Simulation summary

According to PET-MAD-S 1.6 (machine-learned potential), Rb2K2ZnP2 [R3m, No. 160] has a formation energy from the elements of -0.5 eV atom⁻¹.